First-principles data

Compound  Functional  Transition-state Ir–C bond length for the bond being broken [Å]  TS imaginary mode frequency with a frozen slab (absolute value) [cm^-1]  Bader charge on the adsorbate in the transition state (net) [e]  Change in forward activation energy on including zero-point energy [eV]
the reaction Ir(CH3NC(CH3)NCH2)(CO)2* → Ir(CO)2* + CH3NC(CH3)NCH2* on Ir(111)  rev-vdW-DF2  2.21  46  -0.26  0.01